HSE06 at r2SCAN's lattice run on 3C-SiC, N_C-C_Si associate, 3C polytype, charge 0, C3v symmetry, local vibrational mode: the only one, mostly of atoms other than the defect's C and N, 2-fold degenerate, in a phonon gap (remark: its lab check passed, but had no case like this) finished: ω_harm = 724 cm⁻¹
r2SCAN meta-GGA run on Mo3 Si1 in Pm-3n, Ca diffusing by the vacancy mechanism, substitutional on the Mo site, paired with V_Mo finished: q_Bader(Ca) at the transition state = 1.06 e, Ca magnetic moment at the saddle point = 0 μB, defect relaxation volume in the saddle-point configuration = 5.7 Å^3, d_min(Ca-Mo) at the TS = 2.51 Å, d_min(Ca-Si) at the TS = 2.77 Å